Computed values

Q: What does HSEsol give for Pb2TiSnO6 (space group Fm-3m, No. 225)?
A: The computed smallest direct gap is 4.096 eV.

Q: What does LDA (VWN) give for MgAl2SiO6 (space group P-3m1, No. 164) ((0001) biaxial strain, ε = -1.5%)?
A: The computed smallest direct gap is 1.901 eV.